Computed values

Os6AlSi in P4/mmm, No. 123, constrained to the Ni6AlSi lattice by PET-OMat-S (machine-learned potential) -> lowest optical phonon at the zone centre (negative if imaginary) 112.7 cm⁻¹
Ba2Ca2BiTe2Br in I4/mmm, No. 139 by LDA -> electron effective mass 0.36 m_e
InAl3N4 in Amm2, No. 38, biaxial ε∥ = +1.5%, (001) plane by PBEsol -> lowest optical phonon at the zone centre (negative if imaginary) 135.3 cm⁻¹, mean lattice thermal conductivity at 300 K 76.08 W/(m K), mean lattice thermal conductivity at 300 K with a single isotope of each element 76.53 W/(m K)
Ti4PdPt3Ge4 in P-43m, No. 215 by OFR2 -> calculated band gap 1.01 eV
Al5P3Sb2 in R3m, No. 160 by PBEsol -> shear modulus (Hill average) 36.72 GPa, Young's modulus (Hill average) 93.67 GPa, elastic constant C11 124.4 GPa, elastic constant C12 43.36 GPa, elastic constant C13 37.75 GPa, elastic constant C33 139.2 GPa
Sc2InAlN4 in R-3m, No. 166, biaxial ε∥ = +1.5%, (0001) plane by rMS-RPBEl -> energy relative to the unstrained cell 6.663 meV/atom, mean in-plane stress, positive in tension 6.682 GPa
Cd6S2Te3Se in Cm, No. 8 by Stillinger-Weber (force field) -> lowest optical phonon at the zone centre (negative if imaginary) 50.52 cm⁻¹
TiCu2Si in P4/mmm, No. 123 by HSEsol (remark: without LO-TO splitting) -> highest zone-center phonon 422 cm-1